Calculated properties

With RPBE//rev-vdW-DF2, we obtain for the reaction Ru(dmbd)(CO)3* → Ru(CH3C(CH2)C(CH2)CH2)(CO)3* + H* on Ru(10-15) (dmbd: 2,3-dimethylbutadiene) (remark: it probably has a faster way to split) an Ea from the adsorbed reactant of 0.64 eV and an energy of the activated complex relative to the reactant in the gas phase of -1.25 eV.

Calculations on the elementary step AlH₂(acac)* → AlH₂* + acac* over the Ir(111) slab (acac: acetylacetonate) with r²SCAN+rVV10//rev-vdW-DF2 (remark: the same calculation in rev-vdW-DF2 missed its lab check; a bond is so stretched that an adsorbate may be little more than its pieces; the barrier may be far too high, as the path may not begin at the reactant's lowest pose) yield an Ea from the adsorbed reactant of 2.39 eV.

With rev-vdW-DF2, we obtain for Rh(acac)(CO)* → Rh(CO)* + acac* on Rh(100) (acac: acetylacetonate) (remark: this method missed its lab check) an Ea from the adsorbed reactant of 0.82 eV.

With optB88-vdW//rev-vdW-DF2, we obtain for the bond-breaking step CH₃OH* → CH₃O* + H* on chlorine-precovered molybdenum (110), 8.9 Cl nm⁻² (supercell area of 1.12 nm²) (remark: the same calculation in rev-vdW-DF2 missed its lab check on clean surfaces' barriers) an Ea from the adsorbed reactant of 0.82 eV and an energy of the activated complex relative to the reactant in the gas phase of 0.56 eV.